Calculated properties

formula & case & functional & remark & result \\
\hline
bare Mo(110) surface & reaction C2F3O* → CF3* + CO* at a full inhibitor layer of CF3COOH (bound by CF3COOH → C2OF3* + O* + ½ H2; 3.9 per nm²), 1.54 nm² supercell & transition-state theory on rev-vdW-DF2//r2SCAN+rVV10 & r2SCAN+rVV10 missed its lab check on layers' densities and losses; faster ways of decomposing weren't searched; the product can fall back, so it assumes a further step that takes 1 s; the products may lie far above their lowest places; with estimated vibrations & log10 of the net rate per site in s⁻¹ at 150 °C, for this reaction in the absence of competing ones -15.9 \\
hydroxylated hexagonal La2O3(0001), with 10.0 OH per nm² & reaction MoCl5 → MoCl4* + Cl* at a full inhibitor layer of aniline (bound by aniline + OH* → C6H6N* + H2O; 3.3 per nm²), 1.20 nm² cell & optB88-vdW//r2SCAN+rVV10 & not checked against measurements; a higher saddle may lie on the way; an unconfirmed saddle; other bonds change too; the adsorbed precursor is ionized, so this holds only at about one per cell; the inhibitors move aside, over an unknown barrier; the slab has a lower form; the surface has many forms, and lower ones may exist & activation barrier from the adsorbed state 0.81 eV \\